Computed values

Compound & Symmetry & Theory & Rms displacement along one axis at 298 K (Mg) [Å] & Rms displacement along one axis at 298 K (V) [Å] & Rms displacement along one axis at 298 K (O) [Å] \\
\hline
orthorhombic Mg3VO4 & Cmmm, orthorhombic & r2SCAN+U & 0.063 & 0.055 & 0.064 \\